Simulation summary

r2SCAN run on RbZn2As2H [P3m1] finished: magnetic moment = 0.00 μB/atom
r2SCAN+rVV10 run on Ag2InTaTe4 [I-42m] finished: volume = 33.9 Å³/atom
r2SCAN run on tetragonal BaPd₂Cd₂ [I4/mmm] finished: mean absorption of a small sphere in water from 700 to 1350 nm = 6.8 μm² per μm³, mean absorption of a small sphere in water from 400 to 700 nm = 23.2 μm² per μm³
anisotropic Eliashberg theory in PBEsol run on tetragonal Ta₂B [I4/m] finished: superconducting temperature by anisotropic Eliashberg theory = 0.4 K [measured: Ta2B (C16 (Al2Cu type), I4/mcm): superconducting temperature 3.12 K]
r2SCAN run on tetragonal Ba₂SrHg₂ [P4/mbm] finished: magnetic moment = 0.16 μB/atom
r2SCAN, of the electrons alone, at long wavelengths run on orthorhombic RbVB₂O₆ [Pmn2₁] finished: refractive index = 1.839, birefringence = 0.251
r2SCAN run on hexagonal MgTi₄C₂S [P6̄m2] finished: volume = 14.0 Å³/atom
r2SCAN run on hexagonal Li₃Lu₃Si₂C [P6̄2m] finished: density = 6.73 g/cm³, energy above competing phases = 105 meV/atom, cohesive energy = 4.28 eV/atom, states at Fermi level = 0.09 per eV per atom